DFT results

When UO3 [Pm-3m] is calculated with r²SCAN, the ρ is 6.69 g/cm^3, the ΔE vs. competing phases is 15 meV per atom and the cohesive energy is 6.72 eV/atom. Experimentally, it has a density of 6.7 g/cm³ (δ, cubic).
We ran r²SCAN on the (001) surface of Ir3P2 [P4/nmm] and found that its E_surf is 0.08 J/m2.